DFT results

a freestanding ZrO2 membrane with (001) faces and 6 cation layers, derived from the polar oIII polymorph (Pca2_1) (polar direction c, O → 2 F exchanges at a density of 1 per 27 Å² per surface, face signs follow the as-cut polarization) was studied in LDA on r2SCAN+rVV10 geometries (remark: not checked against measurements), where its energy of the crystal that it was cut from relative to the bulk monoclinic (P21/c) phase equals 40.1 meV per cation.
Within r2SCAN+rVV10, a freestanding HfO2 membrane with (010) faces and 4 cation layers, derived from the polar oIII polymorph (Pca2_1) (bulk P along [001], 2 surface oxygen per face per 26 Å² cell replaced, each by 2 fluorine atoms) (remark: not checked against measurements) is found to have an energy of the crystal that it was cut from relative to the bulk monoclinic (P21/c) phase of 44.8 meV per cation.
Within HSE06 on r2SCAN+rVV10 geometries, a free-standing (100) film of 8 cation layers cut from tetragonal (P42/nmc) Hf0.5Zr0.5O2 (indexed on a 3.6 × 3.6 × 5.2 Å cell, Hf and Zr in alternate planes, with 1 × (O replaced by 2 F) on each face per 37 Å² cell) (remark: not checked against measurements) is found to have an energy of the crystal that it was cut from relative to the bulk monoclinic (P21/c) phase of 124.3 meV per cation.